DFT results

With r2SCAN meta-GGA, we obtain for rutile TiO2 (P4_2/mnm) a volumetric mass density of 4.25 g/cm^3, an E_compound − E_competing phases of 14 meV/atom and a cohesive energy of 6.77 eV/atom. Experimentally, it has a density of 4.25 g/cm³ (rutile, synthetic) and a cohesive energy of 6.6 eV per atom (rutile).
Calculations on Sc3Zr2Sb3 (P6_3/mcm) with r2SCAN meta-GGA yield a formation energy per atom of -0.92 eV/atom.